DFT results

HSE06 predicts that the (110) surface of WAg [Cmme] (10.3 Å film) has a workfunction of 4.3 eV.
r2SCAN+SOC predicts that a Hf4CN3(10-10) slab [#164] (13.6 Å film) has a workfunction of 3.6 eV.
vdW-DF2 predicts that a BiIn2Sr(100) slab [#59] (7.3 Å film) (remark: doubtful) has a workfunction of 3.1 eV.
HSE06 gives a (100)-oriented film of Cu4Mg2Ca (about 13 Å thick (on the ordered crystal's own axes), with Li for the outermost Cu) a workfunction of 2.9 eV.
HSE06 gives a NiPtTa4(101) slab [#124] (7.8 Å film) a workfunction of 4.4 eV.
r2SCAN predicts that the (100) surface of Sr5Ga2 [C2/c] (9.0 Å film) has a workfunction of 2.4 eV.
r2SCAN gives an IrRu4(10-11) slab [#166] (4.6 Å film) a workfunction of 5.0 eV.
HSE06 predicts that the (100) surface of Sr2Pt2Pd2P3 [I-4m2] (4.2 Å film) has a workfunction of 3.9 eV.
PBEsol predicts that a (110)-oriented film of PtZr2Mg (about 12 Å thick, with Ca for the outermost Mg) has a workfunction of 3.2 eV.
r2SCAN predicts that the (111) surface of Hf3Si [Pm-3m] (4.9 Å film) has a workfunction of 4.1 eV.
r2SCAN+D3(BJ) predicts that a SnIrBaGe(100) slab [#129] (4.2 Å film) has a workfunction of 4.0 eV.
vdW-DF predicts that an AlPd8(001) slab [#139] (7.7 Å film) has a workfunction of 4.9 eV.
r2SCAN+D3(BJ)+SOC predicts that an Ag5Au(101) slab [#123] (11.2 Å film) has a workfunction of 4.3 eV.
rev-vdW-DF2 predicts that the (100) surface of Pd3Au3Cu2 [Immm] (9.8 Å film) has a workfunction of 5.4 eV.
PBEsol predicts that a HfSc3C2S2(11-20) slab [#156] (6.8 Å film) has a workfunction of 3.2 eV.
HSE06 gives a MoW4Nb(110) slab [#38] (7.8 Å film) a workfunction of 4.2 eV.
HSEsol predicts that a Zn2Ag3Mg3(010) slab [#71] (11.2 Å film) has a workfunction of 4.2 eV.
PBEsol predicts that a (110)-oriented film of Ag2Ta3 (about 7 Å thick, with Au for the outermost Ag) has a workfunction of 4.8 eV.
PBEsol gives a RhW(100) slab [#51] (13.2 Å film) a workfunction of 4.9 eV.
r2SCAN gives the (110) surface of CaMgLaAg [P4mm] (5.3 Å film) a workfunction of 3.0 eV.
HSE06 gives the (11-20) surface of Rh3Cu [P-6m2] (6.7 Å film) a workfunction of 4.7 eV.
r2SCAN+D3(BJ)-ATM+SOC gives the (100) surface of MgLaPdSi2 [I-4m2] (6.3 Å film) a workfunction of 3.9 eV.
HSE12 predicts that a Ni2CoMo3Si3(100) slab [#44] (3.7 Å film) has a workfunction of 4.5 eV.
HSE06 predicts that a Co5Fe(110) slab [#123] (3.5 Å film) (remark: doubtful: the cells may be in different spin or electronic states, so their differences needn't come from the stated change) has a workfunction of 4.0 eV.
SG4 predicts that a ZnNiBe6(11-20) slab [#166] (5.5 Å film) has a workfunction of 5.0 eV.
HISS predicts that a Sn2Pt3(110) slab [#62] (8.9 Å film) has a workfunction of 4.8 eV.
r2SCAN gives a (100) film of WCo2Ni (about 9 Å thick ({110} on the underlying tetragonal axes), with Fe for the outermost Co) (remark: doubtful) a workfunction of 4.8 eV.
r2SCAN predicts that a (100) film of VWRu (about 8 Å thick, with Ni for the outermost Ru) has a workfunction of 3.7 eV.
rVV10 predicts that a Pt3U(0001) slab [#194] (5.0 Å film) has a workfunction of 4.8 eV.
rev-vdW-DF2 gives a two-dimensional crystal of In2Sb2S3Te3 [#6] (2 layers) (remark: doubtful) a workfunction of 5.3 eV.
PBEsol gives a Cu4Pt7(010) slab [#2] (13.8 Å film) a workfunction of 5.2 eV.
mBEEF predicts that an Au2MnMg(110) slab [#123] (11.3 Å film) has a workfunction of 4.4 eV.